According to AM05, a (001) thin film of CuAuSn (about 13 Å thick, with In for the outermost Sn) has a work function of 4.09 eV.